DFT results

At the r2SCAN+rVV10 level, K3Y2PaS6 in C2/m shows a mean atomic volume of 25.6 Å^3/atom.

At the DFT-r2SCAN level, W8Mn in I4/mmm shows a ratio of absorption cross-section to particle volume for a small sphere suspended in water at wavelengths of 400 to 700 nm of 11 μm²/μm³ and a ratio of absorption cross-section to particle volume for a small sphere suspended in water at wavelengths of 700 to 1350 nm of 4.1 μm²/μm³.